DFT results

crystal  symmetry  system  method  remark  result
NaCuAl2Te4  Pmn21  -  DD-RSH-CAM with spin-orbit coupling  -  calculated energy band gap 2.08 eV
YAgO2  P6_3/mmc, #194  -  r²SCAN, at 300 K with vibrations  -  r2SCAN volume at 300 K including vibrational effects 16.60 Å3/atom
PtTe4 (100)  P4/m, #83  -  r²SCAN+rVV10  -  WF 4.64 eV
NF3  I-43m, #217  -  hybrid DFT (HSE06)  -  calculated energy band gap 8.72 eV
Li2TiMoO6  R3, #146  gap: HSE06, wavelength: 248, period: 100, width: 30, height: 150  Meep, on r²SCAN with the gap of HSE06  -  248 nm extinction ratio as a wire-grid polarizer 41.6 dB; wire-grid polarizer transmittance at 248 nm 36 %
NiP4F12  I-43m, #217  -  the Bethe-Salpeter equation for an X-ray absorption spectrum (on r²SCAN's bands)  -  Bethe–Salpeter P 1s photoabsorption cross section at the lowest-energy peak 1.04 Mb
SbSe2  P-3m1  -  r²SCAN+rVV10  -  cell volume per atom 26.5 Å3/atom
AgCl  P4/nmm, #129  -  r²SCAN+rVV10  -  energy above the lowest-energy combination of other phases 47 meV atom⁻¹
Pb4Bi3  R-3  (11-20) surface  r²SCAN+rVV10  -  surface energy per unit area 0.41 J/m²
TaReB  Pmma, #51  -  DFT (r2SCAN)  -  G-modulus 202 GPa; Young's modulus of elasticity 504 GPa
SrY2Te4  P2/m, #10  -  r²SCAN+rVV10  -  magnetization M 0.00 μB/atom
Ga2Se5 (310)  I4/m, #87  -  r²SCAN+rVV10  -  surface energy per unit area 0.42 J/m²
rock-salt InAs  Fm-3m  -  linear response in r²SCAN  -  total EPC strength 1.12
WRuB4  Pmma  (001) surface  DFT (r2SCAN)  -  WF 4.62 eV
Sr2HfTaO6  P2_1/c, #14  -  r²SCAN+rVV10  -  volumetric mass density 7.91 g/cm^3; energy above the lowest-energy combination of other phases 60 meV atom⁻¹; E_coh per atom 7.02 eV/atom; density of states at the Fermi level 0.22 per eV per atom
SrNd2BeO5  I4/mcm, #140  temperature: 300  Boltzmann equation in PET-OMat, on a structure that the potential relaxed and DFT didn't  -  directionally averaged lattice contribution to the thermal conductivity at 300 K (MLFF + BTE) 2.81 W m-1 K-1; κ_ph at 300 K along the most thermally conductive direction, from the BTE using a machine learning potential (MLP) 3.05 W m-1 K-1; phonon thermal conductivity κ_ph in the direction where it is lowest, from the Boltzmann equation with an ML potential at 300 K 2.70 W m-1 K-1; κ_ph anisotropy ratio (max/min, 300 K, MLFF + BTE) 1.13; directionally averaged lattice thermal conductivity κ_L of the isotopically pure crystal at 300 K from the phonon BTE with an ML potential 2.83 W m-1 K-1; MLIP-BTE average phonon linewidth normalized by frequency at 300 K 3.19 %
Ti2Nb2Zn  I4/mmm, #139  -  DFT (r2SCAN)  -  magnetization M 0.00 μB/atom
Hg3V2O6  C2/m, #12  -  DFT (r2SCAN)  -  calculated minimum direct energy gap 0.61 eV
ordered Mg0.5Hg0.5S  C2/m, #12  -  hybrid DFT (HSE06)  -  calculated energy band gap 2.70 eV
Pt2B  Pnnm  -  DFT (r2SCAN)  -  formation enthalpy -0.28 eV/atom
Sr2PrY2As4Br  P63/mmc  -  hybrid DFT (HSE06)  4f levels left out  calculated minimum direct energy gap 1.24 eV
InSbS3  R3m, #160  -  r²SCAN+rVV10  -  formation enthalpy -0.51 eV/atom
Y5V2O12  P-1  -  r²SCAN+U  -  cell volume per atom 12.7 Å3/atom
Ho3AsSeS  P3m1, #156  -  r²SCAN+rVV10  4f moments left out  magnetization M 0.00 μB/atom